Computed values

When ordered In$_{0.5}$Al$_{0.5}$As (120) [Pna2$_1$, No. 33] is calculated with r2SCAN+rVV10, the ionization energy is 5.39 eV.
When ScY$_4$N$_5$ [C2/m, No. 12] is calculated with r2SCAN+rVV10, the net moment is 0.00 μB/atom.
When PdCrP [P$\bar{6}$2m, No. 189] is calculated with PBEsol, the shear modulus is 57 GPa and the Young's modulus is 153 GPa.
When CrY$_2$O$_6$ [P2$_1$/m, No. 11] is calculated with r²SCAN, the shear modulus is 34 GPa and the Young's modulus is 88 GPa.